Simulation summary

At the DFT (r2SCAN) level, Ni4ScGe2 (P4_2/mnm) (anion: Ge) shows a hydrolysis energy (forming GeH4) of -1.84 eV per H₂O.
According to GW (G₀W₀@r²SCAN), Ca7SnGe16O40 (Cm) (start: r²SCAN) has a computed energy band gap of 3.2 eV.
At the HSE06+D3 level, Li2SrSnTe4 (I-42m) shows a computed lowest direct bandgap of 1.09 eV, a computed band gap including spin-orbit coupling of 1.08 eV, a density of 5.13 g/cm3 and an energy above the lowest-energy combination of other phases of 39 meV per atom.
According to DFT (r2SCAN), BaMg6O17As4 (R-3m) has an E_f of -2.2 eV/atom.
At the DFT (r2SCAN) level, the (11-1) CuSi15N32 surface (R-3) shows a surface energy per unit area of 2.3 J/m^2.
According to DFT (PBEsol), Nb2CP (P6_3/mmc) has an E_f of -0.9 eV/atom.
At the r²SCAN+rVV10 level, InGeO3 (P-31m) shows a computed energy band gap of 1.9 eV.
According to DFT (r2SCAN), SnGa4S7 (Pc) has an E_f of -0.8 eV/atom.
According to G₀W₀@r²SCAN, Pb2BrClF2 (P4mm) has a bandgap calculated with G0W0 of 4.90 eV.
According to DFT (r2SCAN), Al5PtSc (P4/mmm) has a ΔE for the lowest-energy site swap of two unlike atoms of 1.30 eV.
At the DFT (r2SCAN) level, the (100) Co3La4O9 surface (Pnma) shows an ionization potential of 3.8 eV.
At the DFT (r2SCAN) level, the (110) GaZr3 surface (I-4) shows a surface energy per unit area of 1.6 J/m^2.
According to DFT (r2SCAN), the (331) AlMoRu2 surface (Fm-3m) has a surface energy per unit area of 2.4 J/m^2.
At the DFT (r2SCAN) level, the dilute limit of Fe doping in Zr7N8 (P-1) shows a dissolution energy of iron of 0.94 eV, a dissolution energy of iron at saturation of 0.94 eV and a ΔV per Fe atom of -2.3 Å^3.
According to DFT (r2SCAN), Ni8Al (I4/mmm) has a net magnetization of 0.5 Bohr magnetons per atom.
According to DFT (r2SCAN), Be2AuRh (Fm-3m) has a compression modulus of 199 GPa.
According to DFT (r2SCAN), RuTiSr2O6 (C2/m) has an E_f of -2.8 eV/atom.
According to the study of a defect in DD-RSH-CAM (with r²SCAN+rVV10's lattice and size correction), interstitial H in wurtzite ZnTe (P63mc) has a DD-RSH-CAM acceptor ionisation energy of the defect, measured from the valence band edge of 1.19 eV, a distance of the deepest charge transition level from the closer band edge, calculated with DD-RSH-CAM of 1.19 eV, a DD-RSH-CAM donor level of H_i below the conduction band minimum of 1.64 eV and a H⁺ interstitial formation energy for E_F at the top of the valence band (DD-RSH-CAM, chemical potential set by H2 gas) of 1.44 eV.
At the DFT (PBEsol) level, the (331) surface of C15 CaPt2 (Fd-3m) shows a surface energy per unit area of 1.5 J/m^2.
At the r²SCAN+rVV10 level, the (10-11) surface of TiTa3O6 (R-3) shows a surface energy per unit area of 1.2 J/m^2.
At the hybrid DFT (HSE06) level, W2LaRbO8 (C2/m) shows an E_f of -2.6 eV/atom.
At the DFT (r2SCAN) level, Mn2LuSi2 (I4/mmm) shows a net magnetization of 0.0 Bohr magnetons per atom.
At the DFT (r2SCAN) level, Sr2Hf7O16 (R-3) shows a density of 8.92 g/cm3, an energy above the lowest-energy combination of other phases of 4 meV per atom and an energy of cohesion of 7.48 eV/atom.
At the DFT (r2SCAN) level, VTa9O25 (I-4) shows a compression modulus of 186 GPa.